Computed values

Q: What does PBEsol on HSE06 geometries give for Si on Ga's site next to a vacancy of Ga in zinc-blende GaAs (space group F-43m) (charge 0, spin 1, about C1 symmetry, nucleus: As with 3 Ga at 2.45 to 2.46 Å, with the most spin) (remark: the ground state is unsure)?
A: The quadrupole coupling constant e²qQ/h of ⁷⁵As is 34.2 MHz and the net spin within the atom's Voronoi cell is 0.362 electrons.